Calculated properties

Calculations on the V_Si–Cl_C center in 4H-carborundum (space group #186) (4H polytype, charge +2, spin 3/2, on the hexagonal site of Si and the quasi-cubic site of C, about Cs symmetry, nucleus: C with 3 Si at 1.84 to 1.85 Å, with the most spin, mean of 3 alike) with HSE06 (remark: a state with opposed spins is lower; the ground state is unsure) yield a ¹³C isotropic hyperfine parameter a_iso of 32.8 MHz, a dipolar part of the ¹³C hyperfine interaction, (A∥ − A_iso)/2 of 21.4 MHz, a Voronoi atomic spin population ρ of 0.757 electrons, an integrated s spin density inside the atomic PAW sphere of 0.026 electrons and a p-projected spin magnetization within the atom's PAW sphere of 0.364 electrons.